Computed values

formula & space group & method & avg. Bader charge (Cs) [e] & avg. Bader charge (Tl) [e] & avg. Bader charge (C) [e] & avg. Bader charge (O) [e] \\
\hline
CsTlCO$_3$ & C2/m, #12 & r²SCAN & 0.89 & 0.71 & 2.31 & -1.30 \\